Calculated properties

Crystal  Symmetry  Theory  Remark  Result
Tl2MgGeS4  I-42m  HSE06 hybrid DFT  -  electron effective mass m* 0.31 m_0
HfTe2  R-3m  SG4  -  density of states N(E) averaged over approximately EF ± 0.2 eV 0.258 states/eV per atom; ⟨vF⟩ 4.630 10⁵ m/s
SrAgCuGe2  I-4m2  r2SCAN meta-GGA  -  density of states N(E) averaged over approximately EF ± 0.2 eV 0.306 states/eV per atom; Drude ħω_p (rms average over x, y and z) 5.586 eV; unscreened plasma energy in the basal plane 5.054 eV; free-carrier plasma energy in the c direction 6.522 eV; direction-averaged ρλ 14.20 10⁻¹⁶ Ω m²; basal-plane ρλ 16.81 10⁻¹⁶ Ω m²
F2O6P2Zr  P-3m1  rVV10  without LO-TO splitting  highest optical phonon frequency at Γ 1097 cm^-1
AlAuSr2  R3m  PET-OMat-S (machine-learned potential)  -  lowest optical phonon frequency at Γ (imaginary shown as negative) 71.14 cm^-1
F6In2Zr  P-3m1  r²SCAN+rVV10  without LO-TO splitting  highest optical phonon frequency at Γ 571 cm^-1
AsCdLuS  R3m  r2SCAN meta-GGA  -  lowest optical phonon frequency at Γ (imaginary shown as negative) 33.28 cm^-1
BiGaS2  P2/c  r2SCAN meta-GGA  -  cell length a 8.476 Å; b-axis length 3.566 Å; length of lattice vector c 6.174 Å; density 6.282 g cm⁻³; average nearest-neighbor distance 2.526 Å; ∠(a, c) of the conventional cell 103.8 °
In2AlPAs2  Cm  HSE06 hybrid DFT  -  E_f -0.45 eV atom⁻¹
Ag3Bi2O6Tl  C2/m  DFT (PBEsol)  -  E_f -0.66 eV atom⁻¹
SrLuPt2Ga2  P-3m1  MACE-MPA-0 (machine-learned potential)  -  cell volume per atom 21.9 Å3/atom
B3N2Sb  P3m1  MACE-MPA-0 (machine-learned potential)  -  cell volume per atom 10.2 Å3/atom